HSE06 predicts that InAl3As4 (space group P-43m) has a theoretical smallest direct gap of 2.211 eV. LMBJ predicts that pseudocubic Si3P4 (space group P-43m) (+1.5% biaxial strain in the (110) plane, other dimensions held) has a theoretical smallest direct gap of 0.906 eV. HSE06 gives Ca₃PI₃ (space group #6) (in the unit cell of Cd₃PI₃) a theoretical smallest direct gap of 1.838 eV. revM06 gives ordered KSe₀.₅S₀.₅ (space group #186) a theoretical smallest direct gap of 3.818 eV.